[r2SCAN meta-GGA] Ca₃Ni₂Ga₃(010) slab (No. 12), film thickness 10.2 Å: γ_surf = 1.28 J/m2
[mTASK] In₄GaAs₂Sb₃(100) slab (No. 44), film thickness 4.4 Å: ionization potential (IP) = 4.92 eV